At the r²SCAN+rVV10 level, a substrate-free alpha-Al2O3 film (R-3c corundum) with (01-12) orientation and 14 layers of cations (indices in the a, b, c = 4.8, 4.8, 13.0 Å setting, adsorbate-free) (remark: not checked against measurements) shows an average surface M–O_3c bond length of 1.84 Å, an average q_Bader of surface O bound to 3 cations of -1.65 e, an average surface M–O_4c bond length of 1.93 Å and an average q_Bader of surface O bound to 4 cations of -1.68 e.

At the r²SCAN+rVV10 level, a polar o-phase (Pca21) Hf0.5Zr0.5O2 (111) film with 5 layers of metal ions and vacuum on both sides (polar axis along c, alternating Hf and Zr planes, 1 H2O adsorbed on each surface and 1 H⁺ transferred from the positive to the negative surface per 45 Å² cell) (remark: not checked against measurements) shows a mean bond length of oxygen with 3 cation neighbours on the negatively polarised face of 2.14 Å, a mean QTAIM charge of O coordinated by 3 cations at the negative-polarization surface of -1.33 e, a mean bond length of oxygen with 4 cation neighbours on the negatively polarised face of 2.18 Å, a mean QTAIM charge of O coordinated by 4 cations at the negative-polarization surface of -1.35 e, a mean metal–OH distance for OH bonded to 1 metal atom at the negative polar face of 2.07 Å and an avg. Bader partial charge of OH (bound to 1 cation, negative polar surface) of -0.68 e.

According to r²SCAN+rVV10, a free-standing (011) film of 8 cation layers cut from polar orthorhombic (Pca21) HfO2 (polar axis c, bare, faces named by its polarization as cut) (remark: not checked against measurements; the film left that phase as it relaxed, and what it became depends on the search) has a mean M–(μ_3-O) bond distance on the face with positive bound charge of 2.14 Å and a mean QTAIM charge of O with 3 nearest-neighbour cations at the polarisation's positive face of -1.31 e.

At the r²SCAN+rVV10 level, a polar o-phase (Pca21) ZrO2 (111) film with 5 layers of metal ions and vacuum on both sides (c-axis polarization, 46 Å² cell, 2 H2O added to each surface, 1 H⁺ relocated from the positively poled to the negatively poled surface) (remark: not checked against measurements) shows a mean bond length of oxygen with 3 cation neighbours on the negatively polarised face of 2.14 Å, a mean QTAIM charge of O coordinated by 3 cations at the negative-polarization surface of -1.33 e, a mean bond length of oxygen with 4 cation neighbours on the negatively polarised face of 2.19 Å, a mean QTAIM charge of O coordinated by 4 cations at the negative-polarization surface of -1.35 e, a mean metal–OH distance for OH bonded to 1 metal atom at the negative polar face of 2.08 Å and an avg. Bader partial charge of OH (bound to 1 cation, negative polar surface) of -0.69 e.

According to r²SCAN+rVV10, a free-standing (01-11) film of 2 cation layers cut from hexagonal (P-3m1) La2O3 (indexed on a 3.9 × 3.9 × 6.1 Å cell, bare) (remark: not checked against measurements) has an average surface M–O_3c bond length of 2.35 Å, an average q_Bader of surface O bound to 3 cations of -1.37 e, an average surface M–O_4c bond length of 2.35 Å, an average q_Bader of surface O bound to 4 cations of -1.34 e, an average surface M–O_5c bond length of 2.69 Å and an average q_Bader of surface O bound to 5 cations of -1.43 e.

According to r²SCAN+rVV10, an unsupported (10-10) nanosheet of 8 cation layers taken from the wurtzite polymorph of ZnO (P6_3mc) (adsorbate-free) (remark: not checked against measurements) has an average surface M–O_3c bond length of 1.89 Å, an average q_Bader of surface O bound to 3 cations of -1.22 e, an average surface M–O_4c bond length of 1.95 Å and an average q_Bader of surface O bound to 4 cations of -1.25 e.